DFT results

At the optB86b-vdW level, VSnSSe3 in Cm (remark: doubtful: it includes the strain energy of another functional's geometry) shows a formation energy of -0.50 eV/atom. At the r2SCAN+SOC level, YScPt4Zn6 in Immm (remark: doubtful: it includes the strain energy of another functional's geometry) shows a formation energy of -0.74 eV/atom. At the SevenNet-l3i5 (machine-learned potential) level, CuBTeSe in Cc shows a formation energy of 0.03 eV/atom. At the LDA level, ordered Sn0.5Si0.5O2 in I-4 (remark: doubtful: it includes the strain energy of another functional's geometry) shows a formation energy of -2.27 eV/atom. At the PBEsol level, Mg2Zn3S4Se in I-4m2 shows a formation energy of -1.01 eV/atom. At the MACE-MPA-0 (machine-learned potential) level, BaB2SnO6 in R-3 shows a formation energy of -2.56 eV/atom. At the PBEsol level, SrCaSbI in R3m shows a formation energy of -1.37 eV/atom. According to LAK, Mo2C in P-3m1 (remark: doubtful: it includes the strain energy of another functional's geometry) has a formation energy of -0.06 eV/atom. In the lab, Mo2C (phase not stated) shows a formation enthalpy of -11 kcal/mol (298 K, combustion calorimetry).